Formula  Symmetry  Theory  Remark  Result
V2In2O7  P-1  r2SCAN+U  the magnetic order is undecided  total magnetic moment per atom 0.18 μB per atom
PtCa35N12Te18  P1  r2SCAN+rVV10  -  density ρ 4.19 g/cm³; energy relative to competing phases 42 meV per atom; cohesive energy 4.34 eV per atom
(001) CuCoZr2Ge2 surface  Pmc21  r2SCAN+rVV10  -  surface formation energy 2.35 J m-2
Pd7B3  P63mc  DFT (PBEsol)  -  shear modulus G 61 GPa; modulus of elasticity in tension 167 GPa